DFT results

When SiSbSe3 (space group R-3) is calculated with r²SCAN+D3(BJ), the enthalpy of formation is -0.38 eV/atom. When Hf3Ni2Si4 (space group C2/m) is calculated with DFT (r2SCAN), the enthalpy of formation is -0.79 eV/atom. We ran SevenNet-0 (machine-learned potential) on Ba2MgAu6Si (space group R-3m) and found that its lowest zone-center optical phonon frequency (negative if imaginary) is 39.39 cm-1. We ran HISS on CaBi2O6 (11-20) (space group P-31m) (5.5 Å film) and found that its valence band maximum below the vacuum level is 9.08 eV. When the (10-10) surface of AuIn (space group P63/mmc) (14.9 Å film) is calculated with DFT (r2SCAN), the vacuum work function is 3.97 eV. We ran DFT-LDA on SnGe3S4Se4 (space group P222) and found that its average electron effective mass is 0.36 mₑ. We ran SevenNet-0 (machine-learned potential) on Ca10N4SeS3 (space group P1) and found that its enthalpy of formation is -1.35 eV/atom. When silver gallium sulfide (100) (space group Pmn21) (7.8 Å film) is calculated with DFT (r2SCAN), the valence band maximum below the vacuum level is 5.98 eV. When Cu4Al (0001) (space group P-3m1) (20.3 Å film) is calculated with DFT-LDA (remark: doubtful), the vacuum work function is 5.31 eV. When the Bi(Ge) defect in perovskite zinc metagermanate (space group Pnma) (1 in 8) is calculated with HLE17, the highest spin moment of any atom is 0.158 μ_B. When the O(i)^0 defect in SrScPd2Al (space group I-4m2) (25-atom cell, from the pure elements) is calculated with SevenNet-0 (machine-learned potential), the formation enthalpy is -3.05 eV. When IrIn (010) (space group C2/m) (8.9 Å film) is calculated with HSE03, the DOS near EF (about ±0.2 eV) is 0.555 states/eV per atom. When NbPtGe (space group Pnma) is calculated with r²SCAN+SOC, the DOS near EF (about ±0.4 eV) is 0.555 states/eV per atom. When K2MnGeF6 (space group R-3) is calculated with DFT (r2SCAN), the average electron effective mass is 0.97 mₑ. We ran HISS on the Cu(Ni) defect in Y3Pt2Ni (space group P4/mmm) (11.1% Cu) (remark: doubtful: the k-mesh, or the interpolation on it, may be too coarse) and found that its DOS near EF (about ±0.4 eV) is 0.410 states/eV per atom. We ran TM on a neutral O interstitial in Ru6IrAg (space group P4/mmm) (32-atom cell, from the pure elements) (remark: doubtful: it includes the strain energy of another functional's geometry) and found that its formation enthalpy is 0.10 eV.